tungsten ruthenium silicide WRuSi (F-43m)
functional: MACE-MPA-0 (machine-learned potential)
remark: without LO-TO splitting
highest phonon wavenumber at q = 0 (without LO–TO splitting): 266 cm⁻¹

GaBP2 (P3m1)
functional: DFT-PBEsol
V/N: 15.6 A^3/atom

Mg3NF3 (Pm-3m), -1.2% biaxial strain in the (111) plane
functional: DFT (LDA)
strain-induced change in total energy: 2.762 meV/atom
avg. in-plane stress (+ = tension): -3.490 GPa

CuPt-type InAlP2
functional: DFT-PBEsol
ΘD (elastic): 374.6 K

WGeTa (I4mm)
functional: SevenNet-l3i5 (machine-learned potential)
formation energy: -0.11 eV atom⁻¹

sodium bismuth telluride NaBiTe2 (R-3m)
functional: DFT-PBEsol
mass density: 6.306 g/cm³
mean distance to the closest neighbouring atom: 3.153 Å
lattice constant a: 4.437 Å
unit-cell parameter c: 22.58 Å
average Na-site bond length (6 nearest neighbors): 3.232 Å

Ge3Si (P-4m2)
functional: DFT-r2SCAN
computed energy band gap: 0.55 eV

scandium aluminum nitride ScAl2N3 (P3m1)
functional: r2SCAN+SOC
electron effective mass: 1.15 m_0